{"formula": "HgZn(SeCN)4", "sg": "I-4", "xc": "r²SCAN", "electronic permittivity": 3.62, "lowest optical vibration at Γ [cm⁻¹]": 37, "highest vibration at Γ, with the longitudinal shift [cm⁻¹]": 2212}
{"formula": "SrBiO2Cl", "sg": "P4/mmm", "xc": "r2SCAN+rVV10", "static dielectric constant": 23.6}
{"formula": "TiReTc", "sg": "P3m1", "xc": "r²SCAN", "formation energy [eV/atom]": -0.42}
{"formula": "wolframite NiWO4", "xc": "HSE", "calculated band gap [eV]": 3.74, "measured": "band gap = 2.97 eV (wolframite)"}